According to transition-state theory on r2SCAN+rVV10, the reaction Ru(PhEt)(Et-chd) → Ru(Et-chd)* + PhEt* (Ru(PhEt)(Et-chd) = (1-ethyl-1,4-cyclohexadiene)(ethylbenzene)ruthenium) at a full inhibitor layer of acetylacetone (enol) (bound by Hacac → C5H7O2* + ½ H2; 2.7 per nm²), less one molecule per cell, on clean Cu(111) surface (1.48 nm² cell, gas at 10 Pa) (remark: not checked against measurements; from a constrained structure, not a true saddle; the inhibitors move aside, over an unknown barrier; with estimated vibrations) has an Arrhenius activation energy of the reaction from the adsorbed state at 250 °C of 0.32 eV, a log10 of the pre-exponential factor for the reaction from the adsorbed state in s⁻¹ at 250 °C of 14.0, a common logarithm of the forward reaction rate coefficient (per second, from the adsorbed state) at 250 °C of 11.0, a log10 of the reverse rate constant in s⁻¹ at 250 °C of 10.5 and a log10 of the site-normalised forward rate (s⁻¹) at 250 °C, reverse step neglected of 4.1.

According to optB88-vdW//r2SCAN+rVV10, the reaction N-H* + HfCl4 → N-HfCl3* + HCl at a full inhibitor layer of octylphosphonic acid (bound by OctPO3H2 + NH2* → PC8H18O3* + NH3; 4.3 per nm²) on amorphous Si₃N₄ with surface densities of 4.3 NH₂ and 4.3 NH per nm² (1.16 nm² cell) (remark: not checked against measurements; from a constrained structure, not a true saddle; its edge-sharing tetrahedra may be unusually reactive; one patch of a glass that a learned potential made; the slab has a lower form) has a ΔE_TS (vs. separated reactants) of 3.44 eV, an activation barrier relative to the adsorbed state of 4.00 eV and a change in transition-state energy due to the inhibitor (inhibited − uninhibited, most favorable site on each) of 4.66 eV.

According to transition-state theory on rev-vdW-DF2//r2SCAN+rVV10, H2 adsorbed on amorphous SiO₂ with 4.1 OH nm⁻² after the reaction O-H* + WCl₅ → O-WCl₄* + HCl (1.45 nm² cell) (remark: not checked against measurements; one patch of a glass that a learned potential made; the precursor's own reaction is doubtful; the slab has a lower form) has a log10 of the rate coefficient for molecular desorption in s⁻¹ at 150 °C of 12.8, a log10 of the rate coefficient for molecular desorption in s⁻¹ at 250 °C of 12.7, a log10 of the rate coefficient for molecular desorption in s⁻¹ at 350 °C of 12.7 and a log10 of the rate coefficient for molecular desorption in s⁻¹ at 450 °C of 12.6.

According to optB88-vdW//r2SCAN+rVV10, the reaction HfCl4 → HfCl3* + Cl* at a full inhibitor layer of acetone (bound by acetone → C3H5O* + ½ H2; 4.4 per nm²) on clean Ru(0001) surface (1.57 nm² cell) (remark: not checked against measurements; from a constrained structure, not a true saddle; the inhibitors move aside, over an unknown barrier; the top may be a constrained point on the way into the layer) has a ΔE_TS (vs. separated reactants) of -0.61 eV and a change in transition-state energy due to the inhibitor (inhibited − uninhibited, most favorable site on each) of 1.63 eV.

At the r2SCAN+rVV10 level, the reaction MoCl5 → MoCl4* + Cl* at a full inhibitor layer of aniline (bound by aniline + OH* → C6H6N* + H2O; 3.8 per nm²) on disordered RuO2 layer on Ru(0001), with 3.8 OH per nm² (a model of ruthenium's native oxide) (1.57 nm² cell) (remark: not checked against measurements; from a constrained structure, not a true saddle; its electronic state is in doubt; one patch of a glass that a learned potential made; the top may be a constrained point on the way into the layer) shows a ΔE_TS (vs. separated reactants) of -0.24 eV and a change in transition-state energy due to the inhibitor (inhibited − uninhibited, most favorable site on each) of 2.01 eV.

According to optB88-vdW//r2SCAN+rVV10, AlCl3 adsorbed on clean Mo(110) surface (1.12 nm² cell) (remark: not checked against measurements) has an adsorption energy for molecular (undissociated) adsorption, negative if favorable of -2.62 eV.

According to transition-state theory on ωB97M-V//r2SCAN+rVV10, the reaction F* + Hf(NMe2)4 → NMe2* + HfF(NMe2)3 (Hf(NMe2)4 = tetrakis(dimethylamido)hafnium) on a-HfO₂ surface covered with fluorine at 6.7 atoms/nm² (1.19 nm² cell, gas at 10 Pa) (remark: not checked against measurements; one patch of a glass that a learned potential made; the slab has a lower form) has an Arrhenius desorption energy E_des of the gaseous product, T = 250 °C of 2.24 eV and a log10(k_des/s⁻¹) of the gaseous product at 250 °C of -0.3.

At the transition-state theory on r2SCAN+rVV10 level, the reaction O-[C5H13O2Si]* + MoO2Cl2 → O-MoO2Cl* + [C5H13O2Si]Cl at a full inhibitor layer of trimethoxy(propyl)silane (bound by Si(nPr)(OMe)3 + H* → SiC5H13O2* + CH4O; 2.0 per nm²) on amorphous WO₃, OH coverage 4.1 nm⁻² (native WOx model) (1.46 nm² cell, gas at 10 Pa) (remark: not checked against measurements; an unconfirmed saddle; one patch of a glass that a learned potential made; the separated products may be too high; with estimated vibrations) shows a log₁₀ of the net reaction rate per surface site (s⁻¹) at 250 °C, side reactions ignored of -10.6, a log₁₀ of the net reaction rate per surface site (s⁻¹) at 400 °C, side reactions ignored of -8.4 and a log₁₀ of the net reaction rate per surface site (s⁻¹) at 550 °C, side reactions ignored of -7.0.